Simulation summary

Compound	Space group	System	Theory	Work function [eV]
hexagonal ThPtAl(10-10) slab	No. 189	film 6.2 angstroms in thickness	TASK	2.11